First-principles data

Crystal	Space group	Case	Method	Remark	Result
SrCaSi (110) surface	F-43m, no. 216	12.9 Å slab	HSE06	-	ionization potential 3.33 eV
NbWMo3 (100) surface	I4mm, no. 107	6.3 Å slab	r2SCAN+SOC	doubtful: it includes the strain energy of another functional's geometry	surface energy 3.55 J/m²
Sn5SiGe6	P1, no. 1	Ga atom occupying a Sn lattice site (GaSn) (next to 3 Ge and 1 Sn), 1 of 10 replaced	rev-vdW-DF2	doubtful: it includes the strain energy of another functional's geometry	substitution energy -0.14 eV
Sc3Au2AlZn3	Cm, no. 8	-	optB86b-vdW	doubtful: it includes the strain energy of another functional's geometry	energy of mixing from Sc3Au2Zn4 and Sc3Au2Al4 in the C2/m structure -9.562 meV/atom
Mg6GeO8	Fm-3m, no. 225	-	rigid-ion Morse (force field)	-	volume 10.1 Å³ per atom
NiAuBi3	P21/m	-	r2SCAN	-	mean distance from Au to its 7 nearest neighbours 3.052 Å
MgNi2Ga	-	thin (110)-oriented layer, ca. 8 Å thick, outermost gallium exchanged for indium	mBEEF	-	work function 4.30 eV
CuAl2-type AgIn2	-	Cd atom occupying an Ag lattice site (CdAg), x_Cd = 12.5%	r2SCAN	doubtful: the k-mesh, or the interpolation on it, may be too coarse	lattice constant a 6.974 Å; lattice constant c 5.605 Å
PdAg4Zn5 (101) surface	P4/mmm, no. 123	6.0 Å slab	LDA	-	density of states within about 0.2 eV of the Fermi level 0.362 states/eV per atom
BaAgBi (11-20) surface	P-6m2, no. 187	7.3 Å slab	vdW-DF2	-	computed band gap 0.00 eV
chalcopyrite CuGaS2	I-42d, no. 122	Na atom occupying a Ga lattice site (NaGa), 1 of 8 replaced	LDA	-	net spin moment of the cell 0.000 μB; largest spin moment on one atom 0.000 μB
Cd4Hg3S6Se	R3m	neutral S vacancy (site 6 of 6), 42-atom cell, from the pure elements	PET-OMat-S (machine-learned potential)	-	defect formation energy 1.64 eV
Rb2CuAgZn2S4	C2/m, no. 12	-	r2SCAN	doubtful	hole mass (harmonic mean over directions) 0.877 m_e
CaNiSi3	I4mm	-	PET-OMat-S (machine-learned potential)	-	shear modulus (Hill average) 46.75 GPa; Young's modulus (Hill average) 120.4 GPa; elastic constant C11 128.5 GPa; elastic constant C12 72.65 GPa; elastic constant C13 69.33 GPa; elastic constant C33 178.3 GPa
CdAg11Al20	I-4m2, no. 119	-	SCAN	-	density of states within about 0.4 eV of the Fermi level 0.360 states/eV per atom
Sr2CoAuN	P4/mmm, no. 123	-	LDA	-	density of states within about 0.4 eV of the Fermi level 0.459 states/eV per atom